- hexagonal Y2SnN (P63/mmc, hexagonal), carbon dopant on a nitrogen site (C_N), substituted fraction x = 1/8: r²SCAN+D3(BJ)-ATM density of states N(E) averaged over approximately EF ± 0.4 eV 0.333 states/eV per atom
- tetragonal ordered Ta0.25Nb0.75Ni (I4mm, tetragonal): MACE-MPA-0 (machine-learned potential) mean atomic volume 14.5 Å³ per atom